Task: estimate the HSE06 on r²SCAN geometries result for a Ga atom (bonded to 4 O; 2.99 Å from the defect) at interstitial H (charge -1; as H on metal; nearest metals Zn at 1.6 Å, Zn at 1.7 Å, Ga at 3.0 Å, In at 3.1 Å and Zn at 3.1 Å) in low-density amorphous structure of InGaZnO4 at 5.24 grams per cubic centimetre (remark: such values missed their lab check; a learned potential made the glass; usually not the lowest form at this charge; includes a lasting rearrangement of the glass).
Answer: NQCC C_Q for Ga-71 19.8 MHz